| Crystal | Case | Theory | r_Co–C (breaking bond) [angstrom] | Bond order (Mayer) of the Co–C bond undergoing cleavage | r_Si–Cl (breaking bond) [angstrom] | Bond order (Mayer) of the Si–Cl bond undergoing cleavage | r(Co–Cl) for the bond being formed [angstrom] | Mayer's bond order for the nascent cobalt-chlorine bond |
|---|---|---|---|---|---|---|---|---|
| transition state of the gas-phase reaction CoCp2 + SiCl(OSiH3)3 → CoCpCl + Si(OSiH3)3(cyclo[CHCHCHCHCH]) | doublet path; second reactant: a molecular model of a chloride; surface modeled: silica | ωB97X-D3(BJ) | 2.03 | 1.86 | 2.95 | 0.22 | 3.13 | 0.19 |